clean Au(111), surface Au atom (bonded to 9 Au, and to Si of the adsorbate; 0.2 Å above the adsorbate-free surface's top heavy atom) beside the adsorbed product of the step SiMe3(NMe2) → SiMe3* + NMe2*, θ = 0.86 nm⁻² / r2SCAN+rVV10 (remark: the real surface's full reconstruction is left out; the product may have lower forms) / shortest Au–Au bond 2.86 Å / longest Au–Au bond 3.07 Å / Au–Si(ads) bond length 2.40 Å